| Crystal | Space group | Functional | Result |
|---|---|---|---|
| Ti2TeSe3 | C2/m | r2SCAN+rVV10 | layer thickness between outermost nuclei 3.67 Å; layer spacing in the crystal 6.32 Å; shortest contact between layers 3.69 Å |
| HfGeTe4 | Cmc2_1 | r2SCAN+rVV10 | layer thickness between outermost nuclei 7.40 Å; layer spacing in the crystal 8.08 Å; shortest contact between layers 3.68 Å |
| BaRuGe | P4/nmm | r2SCAN+rVV10 | layer thickness between outermost nuclei 4.96 Å; layer strain when freed -0.9 %; layer spacing in the crystal 7.76 Å; shortest contact between layers 4.22 Å |
| titanium tritelluride | Cmcm | r2SCAN+rVV10 | layer thickness between outermost nuclei 6.55 Å; layer spacing in the crystal 10.01 Å; shortest contact between layers 3.97 Å |
| AlSe | C2/m | r2SCAN+rVV10 | layer thickness between outermost nuclei 3.19 Å; layer spacing in the crystal 5.47 Å; shortest contact between layers 3.65 Å |
| Ta2NiS6 | C2/m | r2SCAN+rVV10 | layer thickness between outermost nuclei 3.53 Å; layer spacing in the crystal 5.90 Å; shortest contact between layers 3.39 Å |
| silicon disulfide | P2_1/c | r2SCAN+rVV10 | layer thickness between outermost nuclei 5.66 Å; layer spacing in the crystal 5.95 Å; shortest contact between layers 3.64 Å |
| Ti3TaTe8 | R-3m | r2SCAN+rVV10 | layer thickness between outermost nuclei 3.48 Å; layer strain when freed 0.0 %; layer spacing in the crystal 6.93 Å; shortest contact between layers 4.07 Å |
| KTaOBr4 | C2 | r2SCAN+rVV10 | layer thickness between outermost nuclei 3.62 Å; layer strain when freed 0.0 %; layer spacing in the crystal 6.35 Å; shortest contact between layers 3.79 Å |
| Ca2LaRu | Cmcm | r2SCAN+rVV10 | layer thickness between outermost nuclei 3.99 Å; layer spacing in the crystal 6.46 Å; shortest contact between layers 4.10 Å |
| CoPd2Se6 | C2/m | r2SCAN+rVV10 | layer thickness between outermost nuclei 2.81 Å; layer spacing in the crystal 5.41 Å; shortest contact between layers 3.11 Å |
| AuNb2Se4 | P3m1 | r2SCAN+rVV10 | layer thickness between outermost nuclei 10.83 Å; layer strain when freed 0.2 %; layer spacing in the crystal 13.98 Å; shortest contact between layers 3.72 Å |
| Ni2VTeSe2 | P2_1/m | r2SCAN+rVV10 | layer thickness between outermost nuclei 3.54 Å; layer spacing in the crystal 6.50 Å; shortest contact between layers 3.70 Å |
| Zr2TaS6 | C2/m | r2SCAN+rVV10 | layer thickness between outermost nuclei 3.00 Å; layer strain when freed 0.0 %; layer spacing in the crystal 5.89 Å; shortest contact between layers 3.53 Å |
| CrTeSe | P3m1 | r2SCAN+rVV10 | layer thickness between outermost nuclei 3.24 Å; layer strain when freed -2.5 %; layer spacing in the crystal 6.16 Å; shortest contact between layers 3.73 Å |
| C12H12Br2CdN2O2 | P-1 | r2SCAN+rVV10 | layer thickness between outermost nuclei 9.45 Å; layer spacing in the crystal 7.89 Å; shortest contact between layers 2.23 Å |